Calculations on Mo2Ag3Co3 (Amm2, #38) (uniaxially strained by +3% along [010]) with r2SCAN yield an electronic density of states near the Fermi level (within about 0.2 eV) of 0.609 states/eV per atom, a near-EF spin polarization of 24.58 % and a largest single-site spin moment (m_max) of 1.610 μ_B.
Calculations on B2SbAs (Cm) (+3% uniaxial strain along [100], other dimensions held) with WC yield a harmonic mean of the directional hole effective masses of 0.271 m_e, an energy relative to the unstrained structure of 10.98 meV per atom and an applied uniaxial stress (σ > 0 for tension) of 7.109 GPa.